Computed values

La2Ir4Sn3Ge (P-4m2); r2SCAN; DOS(EF): 0.54 per eV per atom
Ni₅Cu₂Sb (I4/mmm); r2SCAN; 5p orbital population per Sb atom (occupied states): 3.6; Sb 5p-band center vs. EF (occupied states): -5.42 eV
Pt₃Cu₄Zn (Immm); r2SCAN; average volume per atom: 13.2 Å³/atom
Sc₂Ru₃Si₄ (C2/c); r2SCAN; shortest Ru–Si distance: 2.36 Å; shortest Sc–Si distance: 2.71 Å
PdAg₄Au₄ (I4/mmm); r2SCAN; 4d orbital population per Pd atom (occupied states): 9.5; Pd 4d-band center vs. EF (occupied states): -2.16 eV; 4d orbital population per Ag atom (occupied states): 9.9; Ag 4d-band center vs. EF (occupied states): -4.54 eV; 5d orbital population per Au atom (occupied states): 9.8; Au 5d-band center vs. EF (occupied states): -4.22 eV
Sc₅In (Cm); r2SCAN; Sc 3d partial density of states at the Fermi level per eV per Sc atom: 0.73; In 5s partial density of states at the Fermi level per eV per In atom: 0.018; In 5p partial density of states at the Fermi level per eV per In atom: 0.27
La₂Ti₄O₁₁ (C2/c); GW (G0W0@r2SCAN); calculated bandgap: 5.23 eV
BaSr₃Au₂ (C2/m); r2SCAN; total spin mag. moment incl. SO coupling: 0.10 μB per formula unit
MoCr (Pm-3m); r2SCAN; saturation magnetization: 0.091 T; spin polarisation at the Fermi level: -12 %
ZnScInO4 (Imma); r2SCAN; formation energy from the elements: -2.45 eV atom⁻¹
Sr₃Au₂In (P4/mmm); r2SCAN; zz component of the In electric-field-gradient tensor in its principal axis system: -13.4 ×10²¹ V/m²; electric field gradient asymmetry η at the indium nucleus: 0.00; In NQCC (absolute value): 250 MHz; highest NQR transition frequency for In: 41.7 MHz
Na₂Tl₂OsO₆ (C2/m); r2SCAN; electron effective mass me* at 8° from c: 0.12 m₀; effective electron mass at 8° to the a* axis: 1.9 m₀; electron mass parallel to the b-axis: 2.6 m₀
RuH₂Cl₆ (C2/c); r2SCAN+rVV10; shortest H–Cl distance: 1.30 Å; shortest Ru–Cl distance: 2.24 Å
Cu₂Cr₃TaS₈ (Pmma); r2SCAN; DOS(EF) (with SOC): 0.23 per eV per atom; cohesive energy with SOC: 4.47 eV atom⁻¹
BaIn₃ (Cmcm); r2SCAN; CIELAB lightness: 85; CIELAB a*: -2; CIELAB b*: 0.00; CIELAB chroma: 2
Tl₃Dy₂AcTe₆ (C2/m); HSE06 (remark: 4f levels left out); calculated minimum vertical gap between the valence and conduction bands: 1.84 eV; calculated band gap in the presence of spin-orbit coupling: 1.08 eV; calculated minimum direct band gap with spin-orbit coupling: 1.62 eV
TlGdMnSe₃ (Cmcm); r2SCAN+rVV10; E_hull: 34 meV atom⁻¹; E_coh: 4.36 eV atom⁻¹; volumetric mass density: 6.63 g/cm³; heat of formation with spin-orbit effects included: -1.297 eV atom⁻¹
ScNiPt₄Ga₂ (P4/mmm); r2SCAN; Ni NQCC (absolute value): 13.1 MHz; highest NQR transition frequency for Ni: 6.53 MHz
CuIn4SnS8 (R3m); r2SCAN; mean Bader effective charge QB of Cu: 0.59 e; mean Bader effective charge QB of In: 1.41 e; mean Bader effective charge QB of Sn: 1.39 e; mean Bader effective charge QB of S: -0.95 e
Mg₃ZnO₄ (R-3m); r2SCAN; incompressibility: 173 GPa
TaAu₃ (P-6m2); r2SCAN; average volume of tantalum atoms by Bader partitioning: 15.1 Å³; average volume of gold atoms by Bader partitioning: 18.5 Å³
RbKSnO₃ (C2/c); HSE06; calculated minimum vertical gap between the valence and conduction bands: 3.84 eV; calculated band gap in the presence of spin-orbit coupling: 3.84 eV; calculated minimum direct band gap with spin-orbit coupling: 3.84 eV
Ti₆FeZn (I4/mmm); r2SCAN; product of resistivity and electron mean free path along the least favourable axis: 21.6 ×10⁻¹⁶ Ω m²; transport spin polarisation: 8 %
Cu3AuAl2 (C2/m); r2SCAN; real part of the dielectric function at 633 nm: -12; dielectric loss factor ε″ at 633 nm wavelength: 19